Simulation summary

We ran G0W0@r2SCAN on α-PbO (P4/nmm) and found that its Nv*K* (electrons, G_0W_0) is 2.3, its G0W0 electron effective mass along the lightest direction is 0.36 m0, its me* (G0W0, heaviest direction) is 0.43 m0, its assured Nv*K* for electrons from one-shot GW is 2.3 and its assured conduction-band density of states effective mass in the G0W0 approximation is 0.66 m0.
When Ag2HgSiS4 (Pna2_1) is calculated with G0W0@r2SCAN, the Nv*K* (electrons, G_0W_0) is 1, the G0W0 electron effective mass along the lightest direction is 0.19 m0, the me* (G0W0, heaviest direction) is 0.24 m0, the assured Nv*K* for electrons from one-shot GW is 1 and the assured conduction-band density of states effective mass in the G0W0 approximation is 0.21 m0.
When AgCd2AlTe4 (I-42m) is calculated with G0W0@r2SCAN, the Nv*K* (electrons, G_0W_0) is 0.9, the G0W0 electron effective mass along the lightest direction is 0.12 m0, the me* (G0W0, heaviest direction) is 0.13 m0, the assured Nv*K* for electrons from one-shot GW is 0.9 and the assured conduction-band density of states effective mass in the G0W0 approximation is 0.12 m0.
We ran G0W0@r2SCAN on chalcopyrite zinc silicon diarsenide (I-42d) and found that its Nv*K* (electrons, G_0W_0) is 2.1, its G0W0 electron effective mass along the lightest direction is 0.31 m0, its me* (G0W0, heaviest direction) is 0.50 m0, its assured Nv*K* for electrons from one-shot GW is 1.3 and its assured conduction-band density of states effective mass in the G0W0 approximation is 0.44 m0.
We ran G0W0@r2SCAN on InSbS3 (Pnma) and found that its Nv*K* (electrons, G_0W_0) is 1.9, its G0W0 electron effective mass along the lightest direction is 0.20 m0, its me* (G0W0, heaviest direction) is 1.83 m0, its assured Nv*K* for electrons from one-shot GW is 1.9 and its assured conduction-band density of states effective mass in the G0W0 approximation is 0.65 m0.